* Ag₃Pt [Pm3̄m, #221], +3% uniaxial strain along [111]: DFT-PBEsol (remark: doubtful) mean Fermi velocity 8.892 10⁵ m/s
* GaAlIn₄P₂As₄ [Cm, #8], -1.5% biaxial strain in the (001) plane: PET-MAD-S 1.6+D3(BJ) (machine-learned potential) energy relative to the unstrained cell 4.934 meV/atom, mean in-plane stress, positive in tension -2.111 GPa
* Ga₂CdSe₂Te₂ [C2, #5]: DFT-PBEsol (remark: doubtful) static dielectric constant 12.4
* AlPbO3 [P-31m]: DD-PBE0+SOC calculated smallest direct gap 1.043 eV